Calculations on perovskite-type CaTiO₃ in which lanthanum replaces 1 of the calcium atoms and scandium replaces 1 of the titanium atoms in 8 formula units (single stress-free SQS cell, P1, axes apc ≤ bpc ≤ cpc) with r²SCAN+rVV10 (remark: not checked against measurements; the perovskite cell's tilts and polarity may come from its cation order; functionals disagree on how polar it is; the cell is polar, so this may be a frozen ferroelectric's response; includes local shifts around the defects) yield an ionic contribution to the polarization based on formal charges of 6.0 μC/cm2.

With GGA-PBEsol, we obtain for a rutile TiO₂ supercell (8 formula units) containing 1 oxygen vacancy and 2 Sc substituting for Ti ((101) epilayer commensurately strained on RuO₂, most stable atomic arrangement identified, sp. gr. P1, crystallographic axes of ideal rutile) (remark: not checked against measurements; the film keeps a shear from its dopants' order; undoped rutile TiO2 comes out much too soft; includes local shifts around the defects) an ionic contribution to the polarization based on formal charges of 7.7 μC/cm2.